{"compound": "Cr₂Ti₂N₃", "space_group": "I4/mmm, #139", "method": "PET-OMat-S (machine-learned potential)", "formation energy [eV per atom]": -1.08}